Simulation summary

[PET-MAD-S 1.6 (machine-learned potential)] magnesia, applied [001]–[110] shear of +1.12%: E_strained − E_unstrained = 0.579 meV/atom, shear stress component = 1.773 GPa
[GFN1-xTB (tight binding)] B2NP (P3m1), +1.6% uniaxial strain along [1-100]: E_strained − E_unstrained = 2.759 meV/atom, applied uniaxial stress (σ > 0 for tension) = 5.955 GPa
[DFT-PBEsol] B2NAs (P-4m2), -3% uniaxial strain along [110]: E_strained − E_unstrained = 8.840 meV/atom, applied uniaxial stress (σ > 0 for tension) = -9.802 GPa
[DFT-PBE] BaAlGeH (P3m1), -0.8% uniaxial strain along [0001]: E_strained − E_unstrained = 0.280 meV/atom, applied uniaxial stress (σ > 0 for tension) = -0.460 GPa
[PET-MAD-S 1.6 (machine-learned potential)] gallium(III) antimonide, -2% (001) biaxial strain: E_strained − E_unstrained = 5.559 meV/atom, average in-plane stress (σ_xx + σ_yy)/2 (tensile > 0) = -1.604 GPa
[DFT (r2SCAN)] Ti2CGe MAX phase, uniaxial strain ε = +1.5% along [0001]: E_strained − E_unstrained = 2.393 meV/atom, applied uniaxial stress (σ > 0 for tension) = 3.838 GPa
[PET-MAD-S 1.6 (machine-learned potential)] rock salt titanium monocarbide (Fm-3m, cubic), uniaxial strain ε = -0.5% along [111]: E_strained − E_unstrained = 0.345 meV/atom, applied uniaxial stress (σ > 0 for tension) = -2.099 GPa
[r²SCAN+D4] trigonal carborundum (P3m1, trigonal), -1.5% (0001) biaxial strain: E_strained − E_unstrained = 9.498 meV/atom, average in-plane stress (σ_xx + σ_yy)/2 (tensile > 0) = -9.450 GPa
[PET-MAD-S 1.6 (machine-learned potential)] indium(III) nitride, uniaxial strain ε = +1.2% along [11-20]: E_strained − E_unstrained = 0.997 meV/atom, applied uniaxial stress (σ > 0 for tension) = 1.758 GPa
[MACE-MPA-0 (machine-learned potential)] titanium mononitride, uniaxial strain ε = +3.6% along [001]: E_strained − E_unstrained = 17.08 meV/atom, applied uniaxial stress (σ > 0 for tension) = 14.90 GPa
[PET-OMat-S (machine-learned potential)] rock salt niobium(IV) carbide (Fm-3m, cubic), +0.8% (111) biaxial strain: E_strained − E_unstrained = 1.804 meV/atom, average in-plane stress (σ_xx + σ_yy)/2 (tensile > 0) = 3.289 GPa
[PET-OMat-S (machine-learned potential)] body-centered cubic vanadium metal, uniaxial strain ε = +1% along [001]: E_strained − E_unstrained = 0.566 meV/atom, applied uniaxial stress (σ > 0 for tension) = 1.370 GPa
[PBEsol+D3] cubic potassium auride oxide (Pm-3m, cubic), -1% (001) biaxial strain: E_strained − E_unstrained = 0.929 meV/atom, average in-plane stress (σ_xx + σ_yy)/2 (tensile > 0) = -0.612 GPa
[PET-OMat-S+D3(BJ) (machine-learned potential)] quartz (silicon dioxide) (P3121, trigonal), (0001) in-plane biaxial strain of +1%, no out-of-plane cell relaxation: E_strained − E_unstrained = 0.761 meV/atom, average in-plane stress (σ_xx + σ_yy)/2 (tensile > 0) = 0.954 GPa
[DFT-PBEsol] cadmium(II) telluride, (001) in-plane biaxial strain of +3%, no out-of-plane cell relaxation: E_strained − E_unstrained = 15.17 meV/atom, average in-plane stress (σ_xx + σ_yy)/2 (tensile > 0) = 2.359 GPa
[PET-OMat-S (machine-learned potential)] SiGe (Pmma), -1.5% biaxial strain in the (001) plane, other dimensions held: E_strained − E_unstrained = 5.357 meV/atom, average in-plane stress (σ_xx + σ_yy)/2 (tensile > 0) = -2.687 GPa